Computed values

## cesium magnesium germanide (Cs2MgGe4) (Imm2, orthorhombic)
r2SCAN results
atomic volume: 41.1 Å³ per atom